{"compound": "CsDyS2", "space_group": "R-3m", "method": "r2SCAN+rVV10", "formation energy from the elements [eV per atom]": -2.2}